{"formula": "AgCuZnSnTe4", "sg": "I-4", "case": "Ag vacancy, in the growth that favours it most", "xc": "r2SCAN+rVV10 with HSE06 band edges", "formation energy ΔE_f with the Fermi level at the center of the bandgap [eV]": 0.30}
{"formula": "SnNb2O6", "sg": "C2/c", "case": "Nb vacancy", "xc": "r2SCAN with HSE06 band edges", "ZPL of the conduction-band-to-defect transition (initial charge state 0) [eV]": 1.79, "reorganization energy for electron capture by the q = 0 defect [eV]": 0.81, "avg. phonon energy (e⁻ capture at q = 0) [meV]": 52, "lower bound on the Huang–Rhys factor S for electron capture in charge state 0": 15.6, "classical NMP barrier (e⁻ capture, initial charge state 0) [eV]": 0.29, "emission maximum assuming radiative electron capture by a center of charge 0 [eV]": 0.98}